crystal; space group; system; method; energy of formation [eV]
Cd4ZnS5; R3m; neutral Cd vacancy (V_Cd), at the Cd-rich extreme; r²SCAN+rVV10; 3.92
Y3VCo8; R3m; neutral Y vacancy (Vac_Y), at the Y-rich extreme; r2SCAN meta-GGA; 1.54
double perovskite Ba2NiWO6; -; neutral Ni vacancy (V_Ni), at the Ni-rich extreme; r²SCAN+U; 4.82
Ba8SrAg6; R-3; neutral Sr vacancy (V_Sr), at the Sr-rich extreme; r2SCAN meta-GGA; 0.68
Zr3WN6; Cmc2_1; neutral N vacancy (V_N), at the N-rich extreme; r2SCAN meta-GGA; 2.93
Cs3CdTe3; C2/m; neutral Te vacancy (V_Te), at the Te-rich extreme; r²SCAN+rVV10; 0.99
Sc5SbTe5; C2/m; neutral Te vacancy (V_Te), at the Te-rich extreme; r²SCAN+rVV10; 3.91
Ti4Ge3Si; P21/m; neutral Ti vacancy, Ti-rich; r2SCAN meta-GGA; 2.44
ZnV2O4; I41/a; neutral V vacancy, V-rich; r²SCAN+U; 3.97
Ag2HgSnSe4; I-4; neutral Ag vacancy (V_Ag), at the Ag-rich extreme; r²SCAN+rVV10; 0.63
ZnNiAl4O8; F-43m; neutral O vacancy (V_O), at the O-rich extreme; r2SCAN meta-GGA; 6.16
Ca2ZrTiO6; P2_1/m; neutral O vacancy (V_O), at the O-rich extreme; r2SCAN meta-GGA; 5.30
Zr8C3N4; C2/m; neutral N vacancy (V_N), at the N-rich extreme; r2SCAN meta-GGA; 3.54
Hf7SiO16; P1; neutral O vacancy, O-rich; r2SCAN meta-GGA; 6.23
Ac5Pd2O12; C2/m; neutral O vacancy (V_O), at the O-rich extreme; r2SCAN meta-GGA; 1.10
Cu2B2SeS3; C2; neutral Cu vacancy (V_Cu), at the Cu-rich extreme; r2SCAN meta-GGA; 0.25
layered perovskite Sr2IrO4; -; neutral O vacancy (V_O), at the O-rich extreme; r2SCAN meta-GGA; 3.19
Cd7ZnTe8; F-43m; neutral Cd vacancy (V_Cd), at the Cd-rich extreme; r²SCAN+rVV10; 2.68
orthorhombic ZnSiN2; Pna21; neutral N vacancy, N-rich; r2SCAN meta-GGA; 5.37
LaFe2AsN; Cmcm; neutral N vacancy (V_N), at the N-rich extreme; r2SCAN meta-GGA; 3.09
HfNb2C3; C2/m; neutral C vacancy, C-rich; r2SCAN meta-GGA; 0.56
Mg2MnGa3; Cmcm; neutral Mn vacancy (V_Mn), at the Mn-rich extreme; r2SCAN meta-GGA; 1.33
TiFe14Ga; Cmmm; neutral Fe vacancy (V_Fe), at the Fe-rich extreme; r2SCAN meta-GGA; 1.51
Ti3N2; R-3c; neutral N vacancy, N-rich; r2SCAN meta-GGA; 3.93